1. ordered Sn<sub>0.5</sub>Ge<sub>0.5</sub>S<sub>0.125</sub>Se<sub>0.875</sub> [Pm, no. 6], Br replacing Se (site 5 of 5), substitution level 1/14: rVV10 ΔE<sub>sub</sub> 0.1 eV
2. ordered Hf<sub>1.5</sub>Zr<sub>0.5</sub>Rh(1 1 0) slab [P4/mmm, no. 123], 6.9 Å thick film: PBEsol DOS within ~0.2 eV of E<sub>F</sub> 0.920 states/eV per atom